DFT results

Calculations on BaMgAu in #187 with DFT-PBEsol yield a density of states within about 0.4 eV of the Fermi level of 0.717 states/eV per atom.
Calculations on cubic In2Ge2O7 with DFT-HSE06 yield a computed widest gap near the Fermi level of 3.090 eV and a computed gap between filled and empty levels of 3.090 eV. Measurements on In2Ge2O7 (C2/m) find a band gap of 4.43 eV.
Calculations on a substitutional Cr impurity at the Zn site (Cr_Zn) in Zn2SiO4-II (1 out of 12) with DFT-r2SCAN yield a net spin moment of the cell of 4 μB and a largest spin moment on one atom of 3.229 μB.
Calculations on a substitutional In impurity at the Al site (In_Al) (next to 1 N) in Al8C3N4 in #166 (1 out of 24) with HISS yield a density of states within about 0.4 eV of the Fermi level of 0.067 states/eV per atom.
With DFT-HSE06, we obtain for a substitutional P impurity at the S site (P_S) (next to 1 Hg and 3 Zn) in HgZn2S2Te in #156 (1 out of 8) a computed widest gap near the Fermi level of 0.965 eV and a computed gap between filled and empty levels of 0.000 eV.
With LAK, we obtain for a substitutional Bi impurity at the Si site (Bi_Si) in high-pressure clinoenstatite (MgSiO3) in #15 (1 out of 8) (remark: doubtful: it includes the strain energy of another functional's geometry) a substitution energy of 7.99 eV.
With HISS+SOC, we obtain for the LiZrRhPb (110) surface in #216 (film 13.7 angstroms in thickness) a computed smallest direct gap of 0.293 eV.
Calculations on In8Bi3P5 in #5 with PET-OMat-S (machine-learned potential) yield a highest zone-centre vibration of the computed cell of 296.8 cm⁻¹.
Calculations on Co substituting for Pd in MnP-type PdSi in Pnma (1 in 16) with DFT-HSE06 yield a density of states within about 0.4 eV of the Fermi level of 0.216 states/eV per atom.
Calculations on Zr3TiCo2Ge2 in #6 with DFT-PBEsol (remark: doubtful: the cell and its end members may not have kept one structure) yield an energy of mixing from Zr2CoGe and Ti2CoGe in the Pmc21 structure of 11.16 meV/atom.
Calculations on CaSb2F12 in #5 with SevenNet-l3i5+D3(BJ) (machine-learned potential) yield a formation energy of -2.70 eV/atom.
Calculations on the neutral S self-interstitial (S_i) in HgZn5S6 in #156 (48-site supercell) with DFT-HSE06 yield a computed widest gap near the Fermi level of 2.371 eV and a computed gap between filled and empty levels of 2.371 eV.
Calculations on Ta4GaTe4S4 in #216 with PET-MAD-S 1.6 (machine-learned potential) yield a formation energy of -0.83 eV/atom.
With DFT (LDA), we obtain for Cu2AlGaBr8 in #5 a formation energy of -1.02 eV/atom.
With DFT-r2SCAN, we obtain for the Sc3Ru2IrAl3 (10-10) surface in #189 (film 5.9 angstroms in thickness) a surface energy of 1.77 J/m2.
Calculations on a neutral Rh interstitial in Sc2Rh5P2 in P4/mmm (36-atom cell) with MGGAC yield a density of states within about 0.4 eV of the Fermi level of 0.434 states/eV per atom.